Computed values

Crystal; Space group; Case; Method; Result
Nb₃Mo₂CN₄; Amm2; -; SevenNet-0 (machine-learned potential); lowest optical phonon at the zone centre (negative if imaginary) 81.66 cm⁻¹
pyrochlore-type In₂Si₂O₇; -; at 6 GPa; DFT (PBE); electron effective mass 0.29 electron masses